Simulation summary

| compound | symmetry | case | functional | result | experiment |
|---|---|---|---|---|---|
| Ta4W3Ge | I4/mcm | - | DFT-r2SCAN | shear modulus 109 GPa; Young's modulus 284 GPa | - |
| BiBrISb | C2/m, monoclinic | - | DFT-HSE06 | calculated least direct gap 1.18 eV | - |
| CoNi3Be4 | P4/mmm | - | DFT-r2SCAN | formation energy -0.43 eV per atom | - |
| AlNi6Ta | P4/mmm, tetragonal | pair: Al Ta | PET-OMATPES, in a cluster expansion on structures that the potential relaxed and DFT didn't | disordering temperature by a learned potential's cluster expansion 719 K; temperature of full disorder by a learned potential's cluster expansion 732 K; share of antisites at 1000 K by a learned potential's cluster expansion 50 %; ordering energy by a learned potential's cluster expansion 14 meV per atom | - |
| BeCl4Li2 | Ama2, orthorhombic | - | DFT-PBE | formation energy -1.65 eV per atom | BeCl4Li2 (phase not stated): formation enthalpy -1320 kJ/mol (298 K) |
| AgF6Mn | P-1, triclinic | - | DFT-PBE | formation energy -1.89 eV per atom | - |
| Ca3LaSbTe3 | P4/mmm, tetragonal | - | DFT-r2SCAN | density 4.74 g/cm³; energy above competing phases 57 meV/atom; cohesive energy 4.21 eV/atom | - |
| AgS | C2/m | - | DFT-HSE06 | calculated band gap 1.35 eV | - |
| NNi3Sn | Pm-3m, cubic | - | r2SCAN+rVV10 | density 8.96 g/cm³; cohesive energy 4.65 eV/atom; states at Fermi level 0.714 per eV per atom | - |
| rock-salt BaTe | Fm-3m, cubic | - | r2SCAN+rVV10 | density 5.10 g/cm³; energy above competing phases -314 meV/atom; cohesive energy 4.48 eV/atom | density 5.13 g/cm³ (298 K), cohesive energy 3.66 eV per atom (heats of formation) |
| Li4Pt2SiSn | P-4m2, tetragonal | - | DFT-r2SCAN | density 8.30 g/cm³; cohesive energy 3.89 eV/atom; states at Fermi level 0.31 per eV per atom | - |
| Mn3O4Rb2 | C2/c, monoclinic | - | DFT-r2SCAN | spin polarisation of a current along its best direction 0.0 %; largest altermagnetic splitting 0.00 eV; mean altermagnetic splitting 0.000 eV; lead of the best altermagnetic order over the best other -30.5 meV per magnetic atom | - |